DFT results

formula, case, theory, remark, transition-state energy referenced to the reactants at infinite separation [eV], largest barrier from any local minimum along the path [eV]
amorphous Si3N4 with 4.3 NH2 and 4.3 NH per nm², "reaction MeSO3H → O3SMe* + H* (by O-H scission, opening one of the surface's Si-N bonds; MeSO3H = methanesulfonic acid), 1.16 nm² cell", ωB97M-V//r²SCAN+rVV10, r2SCAN+rVV10 missed its lab check on barriers; a higher saddle may lie on the way; its edge-sharing tetrahedra may be unusually reactive; one patch of a glass that a learned potential made; the slab has a lower form, -1.25, 0.41